r2SCAN+rVV10 run on ZnC2S2O6F6 (space group R-3) finished: calculated band gap = 6.7 eV